Within r2SCAN meta-GGA, a neutral indium monovacancy (site 4 of 4) in CaCu4In8 intermetallic in C2/m, monoclinic (26-atom cell) is found to have a mean density of states in a window of roughly ±0.4 eV centred on EF of 0.322 states/eV per atom.